DFT results

We ran DFT-r2SCAN on C14 WBe2 (P6_3/mmc) and found that its lattice parameter a is 4.441 Å and its c-axis length is 7.304 Å. Experimentally, it has a = 4.446, c = 7.289 Å (MgZn2 type (C14), X-ray diffraction).
We ran DFT-PBEsol on rhombohedral NiFe4Mn2 (R-3m) and found that its average DOS within approximately ±0.2 eV of the Fermi level is 1.516 states/eV per atom.
When neutral antisite Mg on the Se sublattice in a sheet of MgCaP2Se6 (30-site supercell) is calculated with HISS, the calculated largest eigenvalue gap in the neighborhood of the Fermi level is 2.006 eV and the calculated E_LUMO − E_HOMO is 2.006 eV.
When tetragonal PdNbTi2 (P4/mmm) is calculated with DFT-PBEsol, the average DOS within approximately ±0.4 eV of the Fermi level is 0.970 states/eV per atom.
We ran DFT-r2SCAN on monoclinic SnAgYTe3 (P2_1/m) and found that its calculated min. direct gap is 1.362 eV.
We ran r²SCAN+D3(BJ) on a neutral vacancy on the Nb sublattice (site 4 of 5) in tetragonal PtVNb14 (P4/mmm) (32-site supercell) and found that its average DOS within approximately ±0.4 eV of the Fermi level is 0.974 states/eV per atom.
When a neutral vacancy on the Ti sublattice (site 2 of 4) in trigonal Ti2SiMoC4 (P3m1) (48-site supercell) is calculated with DFT-HSE06 (remark: doubtful: the average over energy may be far from the value at the Fermi level itself, and can even change the other way), the average DOS within approximately ±0.4 eV of the Fermi level is 0.281 states/eV per atom.
We ran DFT-PBEsol on trigonal PdRh2Mg6(0001) surface (P-3m1) (film thickness 16.9 Å) and found that its surface energy γ is 1.10 J m-2.
When a (100)-oriented film of TiHf2Mg3N6 (approximately 13 Å thick, indexed in the ordered unit cell, with Zn on the outermost Mg sites) is calculated with HISS, the ionization energy is 4.94 eV.
When Sr3In4Ga2 (C2/m) is calculated with MACE-MPA-0 (machine-learned potential), the G_Hill is 19.73 GPa, the Hill-averaged Young's modulus is 49.01 GPa, the Poisson's ratio (Hill) is 0.242, the polycrystalline longitudinal sound velocity is 3.267 km s⁻¹, the vt (polycrystal) is 1.907 km s⁻¹ and the Debye temperature derived from elastic moduli is 204.3 K.
When Mn substituting for Cu in tetragonal CuAl2O4 (copper(II) aluminate) (I4_1/amd) (site fraction 1/4) is calculated with LDA+SOC, the average DOS within approximately ±0.4 eV of the Fermi level is 0.565 states/eV per atom, the cell spin magnetic moment is 5.802 μ_B, the maximum spin magnetic moment on a single atom is 3.714 μ_B and the largest orbital moment magnitude on any atom is 0.112 μ_B.
We ran DFT-PBEsol on rhombohedral Y2N(10-11) surface (R-3m) (film thickness 8.9 Å) and found that its work function is 3.15 eV.
We ran r²SCAN+SOC on hexagonal ZnSc6Te2(10-10) surface (P-62m) (film thickness 6.7 Å) and found that its work function is 3.24 eV.
We ran r²SCAN+D3(BJ) on triclinic Sb2SnTe4Se (P1) and found that its enthalpy of formation is -0.09 eV per atom.
We ran DFT-r2SCAN on orthorhombic ordered CsRu2As0.5P1.5 (Amm2) and found that its cell volume per atom is 23.4 Å³ per atom.
When a nanosheet of monoclinic Bi5SbS2Te7 (Cm) (number of layers: 1) is calculated with DFT (LDA) (remark: doubtful: it includes the strain energy of another functional's geometry), the enthalpy of formation is -0.17 eV per atom.